Q: What does DFT (PBEsol) give for the band of the twist of SiH2 bonded to Ge and Si (one mode per cell) at the reacting site before the step SiH2* → SiH* + H* (bridging neighbouring atoms of two dimers in one row (Si and Ge)) on otherwise clean Si(001)-(2×1) surface (2.4 nm² cell) (remark: not checked against measurements)?
A: The per-cell infrared absorption intensity for light polarized normal to the surface is 0.1 km/mol.

Task: estimate the r2SCAN on r2SCAN+rVV10 geometries result for a Pt atom (in C8H13Pt; bonded to 4 C, and to 3 Ir of the surface) of the adsorbed product of the step Pt(MeCp)Me3 → Pt(MeCp)Me2* + Me* on pristine iridium (111) substrate (coverage 0.98 per nm²) (remark: the product may have lower forms).
Answer: ground-state Bader charge of Pt 0.18 e, Pt Bader charge (core-hole state, incl. hole charge) 0.15 e and ΔN_Bader of the adsorbate (core-hole state minus ground state, overestimates charge transfer) 0.97

Q: What does r2SCAN+rVV10//rev-vdW-DF2 give for the reaction H2* + O* → OH* + H* on Ru(10-15) precovered with 8.9 O per nm² (1.35 nm² cell) (remark: not checked against measurements; the layer rearranges into a higher form than its reference, and a lower one may exist; the search may have missed a lower arrangement of the layer)?
A: The reaction energy at infinite separation of the adsorbed species is -0.86 eV.

Q: What does HSE06 on r2SCAN geometries give for an O atom (bonded to 2 Ga and 1 Zn; 2.74 Å from the defect) at an O vacancy holding two H (charge +2; as one H on metal and a hydroxyl; the missing O was bonded to 2 Ga and 1 Zn; nearest metals Ga at 1.8 Å, Zn at 1.9 Å, Ga at 2.4 Å, In at 2.8 Å and Zn at 3.6 Å) in a-InGaZnO4 cooled at a rate of 270 × 10¹² K/s (remark: such values missed their lab check; a learned potential made the glass; includes a lasting rearrangement of the glass)?
A: The ¹⁷O quadrupole coupling constant (C_Q) is -5.35 MHz.

Q: What does transition-state theory on ωB97M-V//r2SCAN+rVV10 give for the reaction [C6H6N]* + HfCl4 → Cl* + [C6H6N]HfCl3 at a full inhibitor layer of aniline (bound by aniline + OH* → C6H6N* + H2O; 4.2 per nm²), less one molecule per cell, on amorphous HfO2 with 6.7 OH per nm² (1.19 nm² cell, gas at 10 Pa) (remark: not checked against measurements; from a constrained structure, not a true saddle; one patch of a glass that a learned potential made; the products lie above the transition state; with estimated vibrations)?
A: The log10 k_fwd (k_fwd in s⁻¹, adsorbed reactant) at 250 °C is 7.0.

Q: What does ωB97M-V/SMD//B3LYP-D4 give for the second TS in the Si-N bond-breaking reaction of the SiCN model cluster Si(OH)3-NHCH3 with OH⁻(aq) (3 further explicit waters, etchant at 1 mol/L, associative path; at this point: H transfer)?
A: The Wiberg index of the scissile Si–N bond to the leaving group is 0.54, the IAO partial charge of the central Si is 1.83 e and the q_IAO(leaving N) is -0.75 e.

Q: What does DFT (r2SCAN) give for interstitial O in amorphous In-Ga-Zn oxide (In:Ga:Zn = 4:2:3) (at a site where it rests at charge 0 as a peroxide ion, with O bonded to Ga at 1.96 Å, In at 2.19 Å, and O bonded to In at 2.09 Å, Zn at 2.19 Å, In at 2.64 Å, Fermi level at the conduction band minimum, against ½O2) (remark: a learned potential made the glass; not checked against measurements, and a related check on crystals missed; a single hole may be bound too weakly; one site in one model; includes a lasting rearrangement of the glass)?
A: The formation energy of the defect in the -1 charge state is -0.11 eV.

Q: What does r2SCAN+SOC + Boltzmann transport with a constant mean free path give for YAuAl (Pnma) (r2SCAN structure, axes b < a < c) (remark: the same calculation in r2SCAN missed its lab check; so anisotropic that a polycrystal's value can lie far from the mean)?
A: The effective carrier density derived from the magnitude of the averaged Hall coefficient at 295 K is 3.85 ×10²² cm⁻³ and the Hall mobility per nm of mean free path at 295 K is 0.812 cm2/V·s.

Task: estimate the transition-state theory on rev-vdW-DF2//r2SCAN+rVV10 result for the reaction O-H* + MoO2Cl2 → O-MoO2Cl* + HCl at a full inhibitor layer of pyrrole (bound by pyrrole + OH* → C4H4N* + H2O; 2.7 per nm²), less one molecule per cell, on amorphous Al2O3 with 7.2 OH per nm² (1.11 nm² cell, gas at 10 Pa) (remark: not checked against measurements; no saddle was found; one patch of a glass that a learned potential made; the products lie above the transition state; the slab has a lower form; with estimated vibrations).
Answer: common logarithm of the net per-site reaction rate in s⁻¹ at 250 °C, competition from other reactions ignored 2.9, common logarithm of the net per-site reaction rate in s⁻¹ at 400 °C, competition from other reactions ignored 2.6 and common logarithm of the net per-site reaction rate in s⁻¹ at 550 °C, competition from other reactions ignored 2.3

Task: estimate the harmonic transition-state theory on RPBE//rev-vdW-DF2 result for the reaction BH2OCH(CH2N(CH3)2)(CH3)* → BHOCH(CH2N(CH3)2)(CH3)* + H* on Cu(111).
Answer: 300 °C reverse rate constant per site at unit coverages, log10(k/s⁻¹) 10.2 and log10 γ at 300 °C, γ = reaction probability per gas-surface collision -14.1

Q: What does transition-state theory on HSE06-D3(BJ)//r2SCAN+rVV10 give for the reaction OH* + aniline → NHPh* + H2O on 4H-SiC(0001) with each outermost Si atom capped by a single OH (0.98 nm² cell, gas at 10 Pa) (remark: r2SCAN+rVV10 missed its lab check on sticking probabilities; a higher saddle may lie on the way; an unconfirmed saddle; on the hexagonally stacked one of this polytype's two terraces; with estimated vibrations)?
A: The common logarithm of the net per-site reaction rate in s⁻¹ at 150 °C, competition from other reactions ignored is -32.3, the common logarithm of the net per-site reaction rate in s⁻¹ at 250 °C, competition from other reactions ignored is -26.2, the common logarithm of the net per-site reaction rate in s⁻¹ at 350 °C, competition from other reactions ignored is -22.0 and the common logarithm of the net per-site reaction rate in s⁻¹ at 450 °C, competition from other reactions ignored is -18.9.

Q: What does LC-ωPBE give for a Ge dangling bond (backed by three O) near the interface of GeO2 on Ge(001) (3.7 Å into the amorphous GeO2 from interface 2, total charge 0, reaction: Ge• + HCl → Ge-Cl + H) (remark: one path at one site in one model; the released atom ends up bonded, not free; an end point may not be fully relaxed; the path dips below its start; not checked against measurements)?
A: The IS energy referenced to the separated reactants, neutral dangling bond and gas-phase HCl is -0.03 eV.

Q: What does hybrid DFT (HSE06) give for C on Si's site next to Ga on Si's site in α-quartz SiO2 (P3221) (charge 0, spin 1/2, about C1 symmetry, nucleus: O with 2 Si at 1.60 to 1.62 Å, 2.58 Å from the atom with the most spin)?
A: The integrated p spin density inside the atomic PAW sphere is 0.042 electrons.

Q: What does ωB97M-V/C-PCM//B3LYP-D4 give for HBr-mediated In–O bond scission in the In2O3 model cluster In(OH)2(H2O)-OIn(OH)2(H2O) in water (3 further explicit waters, etchant at 1 mol/L, its parts already together, a path on which the metal first binds the new group) (remark: this method missed its lab check; includes the metal's uptake of water; the metal may hold too few waters; forms with a further bridge, which can be much lower, were left out)?
A: The ΔG of the reactant complex vs. separated reactants (25 °C) is -102.9 kJ mol⁻¹, the G_rel of the 1st TS (forming In–Br bond, 25 °C, zero at separated reactants) is -107.9 kJ mol⁻¹, the Gibbs energy at 25 °C of the second transition state, where the indium–oxygen bond breaks, referenced to infinitely separated reactants is -116.1 kJ mol⁻¹ and the relative Gibbs energy of the post-reaction complex (25 °C, separated reactants as zero) is -114.3 kJ mol⁻¹.

Task: estimate the ωB97M-V/C-PCM//B3LYP-D4 result for the aqueous cleavage of the Si-O bond of Si(CH2NH2)(OH)2-OSiH3 (a cluster model of a low-k film or a silane's monolayer) by HF (3 further explicit waters, etchant at 1 mol/L, associative path) (remark: this method missed its lab check).
Answer: Gibbs free energy barrier at 25 °C (largest rise from the reactants or any preceding minimum) 47.4 kJ mol⁻¹ and log10 of the reaction rate per bond in 1/s from the Eyring equation at 25 °C with 1 M etchant 4.5

Task: estimate the LAK ΔSCF on r2SCAN geometries result for a hydroxyl's O at interstitial H (charge -1; with two electrons trapped on metals) in amorphous In-Ga-Zn oxide (In:Ga:Zn = 10:1:1) (remark: a learned potential made the glass; without the cell's charged background, about 0.2 eV higher per unit of positive charge; most sites may ionize in a larger cell; some sites aren't minima in HSE06; most sites include a lasting rearrangement of the glass; most sites are probably less stable than at charge +1).
Answer: average O 1s binding energy shift of 17 sites with respect to the O average in the defect-free film 1.59 eV, O 1s binding energy minus its mean over O atoms in the defect-free film, lowest of 17 sites 0.53 eV, maximum ΔEB(O 1s) over 17 sites, referenced to the mean for O in the defect-free film 2.33 eV, ΔEB(O 1s) relative to the O average in the defect-free film (mean of the 4 sites coordinated to 2 In) 1.32 eV, mean core-level binding-energy shift ΔEB of O 1s (3 sites bonded to 2 In and 1 Zn, zero at the O average of the defect-free film) 1.77 eV and ΔEB(O 1s) relative to the O average in the defect-free film (mean of the 7 sites coordinated to 3 In) 1.60 eV